compound, symmetry, system, method, electron affinity (EA) [eV]
BaBi2O6, P-31m, "(11-20) surface, 11.2 Å film", HSE06 hybrid DFT, 5.38